Computed values

HSE06 at r2SCAN's lattice gives silicon at the yttrium position adjacent to nitrogen at the oxygen position in cubic yttrium sesquioxide (#206) (q = +4, point group C1) an average distance between the defect Si atom and 3 neighboring O atoms of 1.634 Å and an average distance between the defect N atom and 2 neighboring O atoms of 1.446 Å.
ωB97M-V/SMD//B3LYP-D4 predicts that the first intermediate in the aqueous cleavage of the Si-H bond of Si(OH)-H on an edge of a ten-atom cage cut from silicon and capped with H, as on a (100) face (a cluster model of silicon) by water (helped by NH3) (3 further explicit waters, etchant at 1 mol/L, associative path; at this point: adduct) has a Wiberg bond order (WBO) of the silicon–hydrogen bond to the leaving group of 0.85, an IAO charge on the central Si atom of 0.98 e and an intrinsic atomic orbital (IAO) charge of the departing hydrogen of -0.19 e.
r2SCAN gives N substituting for O near the a-Al₂O₃/a-InGa₃Zn₂O₈ interface (z = 6.3 Å into amorphous InGa₃Zn₂O₈, with z = 0 at interface 1) (remark: one site in one model; shallow levels aren't counted; includes a wider rearrangement of the stack; a more oxidized form may be more stable) an energetically favored charge state with the Fermi level at the top of the valence band of amorphous InGa₃Zn₂O₈ of 5 e and a defect charge state with the Fermi level at the conduction band edge of amorphous InGa₃Zn₂O₈ of 4 e.
r2SCAN ΔSCF on r2SCAN+rVV10 geometries gives a surface O atom (bonded to 2 H and Ti; donating an H bond to O; 0.4 Å above the adsorbate-free surface's top heavy atom) beside reacted MeSO3H (split into CH3O3S (on Ti) and H (on O)) on hydroxylated (001) face of anatase-phase TiO₂ bearing 4.7 terminal OH groups per square nanometer (adsorbed at a surface density of 0.78 × 10¹⁴ per cm²) (remark: its lab check passed, but had no case like this; the real surface's full reconstruction is left out; other products may be lower) a BE(O 1s) relative to E_vac of the surface prior to adsorption (single-line experimental calibration) of 539.26 eV, an O 1s chemical shift referenced to the substrate's own O 1s line of 3.61 eV, an O 1s XPS shift due to initial-state effects, measured from the substrate's own peak of 1.26 eV and a final-state contribution to the O 1s core-level shift relative to the substrate peak of 2.35 eV.
PBE0-D3(BJ)/SMD//B3LYP-D4 gives hydrolysis of the Si–O bond in the SiO₂ cluster model SiF₃-OSi(OH)₃ by H2O in aqueous solution (associative mechanism, in pure water, 6 extra water molecules treated explicitly) (remark: this method missed its lab check) a largest free energy barrier at 25 °C measured from the reactants or any preceding minimum of 32.3 kJ/mol and a log10 of the pseudo-first-order Eyring rate constant per bond in s⁻¹ at 25 °C in pure water of 7.1.
PBEsol on HSE06 geometries predicts that tantalum at the hafnium position adjacent to calcium at the hafnium position in monoclinic hafnium(IV) oxide (charge 0, spin 1/2, about C1 symmetry, nucleus: Ta with 7 O at 1.87 to 2.24 Å, part of the defect, 3.85 Å from the atom with the most spin) (remark: transition-metal guests' couplings missed their lab check; this charge is never the stable one; the isotropic part lacks core polarization) has a tantalum-181 axial hyperfine constant (A∥ − a)/2 of 0.09 MHz.
HSE06 gives a substitutional cobalt impurity in diamond (carbon) (charge -1, spin 1, about C3v symmetry, nucleus: C with 4 C at 1.52 to 1.55 Å, 3.91 Å from the atom with the most spin, mean of 6 alike) a principal ¹³C hyperfine coupling constant of smallest magnitude of 10.2 MHz, a principal ¹³C hyperfine coupling constant of intermediate magnitude of 10.3 MHz, a largest-magnitude principal value of the ¹³C hyperfine tensor of 13.9 MHz and a part of the ¹³C hyperfine constant a_iso due to core-electron spin polarization of -0.90 MHz.
RPBE//r2SCAN+rVV10 predicts that the removal of one surface atom as SiCl4(g) on OH-bearing a-SiO₂ + 5.5 HCl(ads)/nm² in a rearranged geometry (1.45 nm² slab cell) (remark: not checked against measurements; a rebuilt layer, which a real surface needn't reach; an upper bound; one patch of a glass that a learned potential made) has an energy of removal at the most favourable site found, using surface ligands where any are needed of 0.36 eV.